PBEsol predicts that a (001) film of Co5Ni2 (about 11 Å thick ({210} on the underlying cubic axes)) has a magnetic moment per atom of 1.41 μ_B/atom.

rVV10 predicts that a sheet of orthorhombic CuGeO3 in Pmma (2 layers) (remark: not the ground state) has a CBM depth below vacuum of 6.21 eV.

vdW-DF3-opt1 predicts that a (10-10) film of Na3Sr3Sb2Bi (about 14 Å thick (on the ordered crystal's own axes), with Ba for the outermost Sr) has a computed lowest direct band-gap energy E_dir of 0.411 eV.

r²SCAN+D3(BJ) predicts that NbTe2 in Cm has an electronic density of states near the Fermi level (within about 0.4 eV) of 0.746 states/eV per atom.